Computed values

GaBN2 in P-62m, at 0.5 GPa by LDA -> computed bandgap 2.02 eV
AlBNP in P-6m2, under biaxial strain of -0.75% in the (0001) plane by PBE+D3 -> computed bandgap 0.77 eV
scandium tin tantalum oxide ScSn2TaO6 in Pmm2 by PBE -> ΔH_f -2.32 eV/atom
intermetallic VMo4 in Fmmm by PBE+SOC -> DOS within ~0.2 eV of E_F 0.563 states/eV per atom
double perovskite Cs2AgInBr6 by PBEsol -> compression modulus 29 GPa
intermetallic CaPb2 in P6_3/mmc by r2SCAN -> ΔH_f -0.40 eV/atom
barium thallium rhenium oxide Ba2TlReO6 in Fm-3m by SevenNet-0 (machine-learned potential) -> elastic stiffness coefficient c11 124.1 GPa, elastic stiffness coefficient c12 27.09 GPa, elastic stiffness coefficient c44 -13.74 GPa
rubidium gold gallium fluoride Rb2AuGaF6 in Fm-3m by PBEsol -> lattice parameter along the a axis 8.716 angstrom, density 5.534 g cm⁻³, mean nearest-neighbor separation 2.212 angstrom